| Crystal | Space group | Case | Functional | Result | experimental value |
|---|---|---|---|---|---|
| NiSi15(CN2)8N16 | P1 | - | r²SCAN | average volume per atom 13 Å³ per atom | - |
| rhombohedral CaY2O | R-3m, no. 166 | (11-20) surface plane | r²SCAN | workfunction 2.9 eV | - |
| Hf4ZrC5 | I4/m | dilute W solute | r²SCAN | E_sol(W) -0.20 eV; enthalpy of solution of W at saturation 0.15 eV; lattice volume change per dissolved tungsten atom -7.2 Å3 | - |
| tetragonal Mg2ZrO4 | P4122, no. 91 | (110) surface plane | r²SCAN | adsorption energy of intact H2 (r²SCAN) -0.12 eV | - |
| triclinic CsSb2S4 | P-1, no. 2 | - | r2SCAN+rVV10 | magnetic moment per atom 0.0 μ_B/atom | - |
| CdC6O4N10H8 | C2/c | - | HSE06 | theoretical minimum direct band gap 5.74 eV | - |
| L21 Pd2MnGe | - | - | r²SCAN | magnetic moment per atom 1.1 μ_B/atom | saturation moment per atom = 0.8 μB (L21, spontaneous magnetisation at 4.2 or 5 K) |
| Cu2GaBS4 | I-4 | (102) surface | r²SCAN | specific surface energy 0.5 J/m² | - |
| tetragonal MnCo3Ga4 | P4/mmm, no. 123 | - | r²SCAN | calculated density 8.70 g/cm3; decomposition energy ΔEd (compound minus competing phases) 39 meV per atom; atomisation energy per atom 3.78 eV per atom; electronic DOS g(EF) 0.36 per eV per atom | - |
| monoclinic Tl2Hg3Se4 | C2/c, no. 15 | - | a learned potential, on slabs that it relaxed and DFT didn't | weighted surface energy ⟨γ⟩ from the Wulff construction (slabs optimised with an ML potential, not with DFT) 0.34 J/m²; Wulff area fraction of the main facet family from slabs relaxed with a machine-learning potential but not with DFT 27 %; flatness of the Wulff polyhedron based on surface slabs relaxed only with a machine-learned force field 1.21; Wulff shape elongation (MLIP-relaxed slabs, no DFT relaxation) 1.173; Wulff particle sphericity Ψ (surface slabs relaxed by a machine-learning force field, not DFT) 0.93 | - |
| orthorhombic Si2Te | Cmcm, no. 63 | - | r2SCAN+D4 | theoretical band gap 0.0 eV | - |
| tetragonal Sc3Ir5Si2 | P4/mbm, no. 127 | (110) surface plane | r2SCAN+rVV10 | workfunction 3.6 eV | - |
| monoclinic ordered CdSnSb1.5As0.5 | C2, no. 5 | - | r²SCAN | calculated density 5.64 g/cm3; decomposition energy ΔEd (compound minus competing phases) 9 meV per atom; atomisation energy per atom 2.50 eV per atom; electronic DOS g(EF) 0.00 per eV per atom | - |
| monoclinic ordered HgTe0.5S0.5 | Cm, no. 8 | - | r2SCAN+rVV10 | theoretical band gap 0.0 eV | - |
| hexagonal La5Pb3 | P63/mcm, no. 193 | - | r2SCAN+rVV10 | site magnetic moment (max.) 0.35 μ_B; saturation magnetisation μ_0M_s 0.12 T; magnitude of the spin polarisation P at the Fermi energy 65 %; energy advantage of parallel spin alignment over the best alternative arrangement 17 meV per magnetic atom | - |
| monoclinic Ti10O13 | C2/m, no. 12 | (205) surface plane | PBEsol | specific surface energy 1.0 J/m² | - |